Crystal & Symmetry & Functional & Remark & Magnetization M [Bohr magnetons per atom] \\
\hline
rhombohedral LiCaF₃ & R3c, rhombohedral & r2SCAN & - & 0.00 \\
monoclinic Ga₃AlO₆ & Cm, monoclinic & r2SCAN & - & 0.00 \\
antiperovskite Ca₃SnO & Pm-3m, cubic & r²SCAN+rVV10 & - & 0.00 \\
hexagonal LaRuIn & P-62m, hexagonal & r2SCAN & - & 0.00 \\
TaRuP & Pnma & r2SCAN & - & 0.00 \\
orthorhombic BaBiO₂Cl & Cmcm, orthorhombic & r2SCAN & - & 0.00 \\
rhombohedral BiCuO₂ & R-3m, rhombohedral & r2SCAN & - & 0.00 \\
monoclinic RbI₇ & P2₁/c, monoclinic & r²SCAN+rVV10 & - & 0.00 \\
rhombohedral ScAlCO & R-3m, rhombohedral & r²SCAN+rVV10 & - & 0.00 \\
trigonal HfBrCl & P3m1, trigonal & r²SCAN+rVV10 & - & 0.00 \\
orthorhombic CsMoO₂(PO₄) & Fddd, orthorhombic & r2SCAN & - & 0.00 \\
tetragonal Pd₃PaSe₄ & P4₂/mmc, tetragonal & r²SCAN+rVV10 & the magnetic order is undecided & 0.00 \\
trigonal LiTi₂S₄ & P-3m1, trigonal & vdW-DF-cx & - & 0.00 \\
tetragonal CsRuCuAs₂ & I-4m2, tetragonal & r²SCAN+rVV10 & - & 0.00 \\
UBi & Pm-3m & r²SCAN+rVV10 & - & 1.53 \\
orthorhombic KNb₂O₄ & Pmm2, orthorhombic & r2SCAN & - & 0.04 \\